Crystal  System  Theory  Result
α-cristobalite SiO₂(101) with a single-silanol density of 4.9 nm⁻²  reaction O-GaEt2* + H2O2 → O-GaEt(OEt)* + H2O (oxidant's insertion; following O-H* + GaEt3 → O-GaEt2* + C2H6; the grafted Ga is bonded to one O and one OH of the surface), 1.63 nm² cell  r2SCAN+rVV10  length of the new Ga-O bond in the product 1.86 Å; length of the new C-O bond in the product 1.43 Å
hydroxylated β-Ga₂O₃(010) with 5.8 terminal and 5.8 bridging OH/nm²  reaction O-GaCl2* + H2O → O-GaCl(OH)* + HCl (co-reactant's ligand exchange; following O-H* + GaCl3 → O-GaCl2* + HCl; the grafted Ga is bonded to one O and two OH of the surface), 1.37 nm² cell  r2SCAN+rVV10  length of the new Ga-O bond in the product 1.94 Å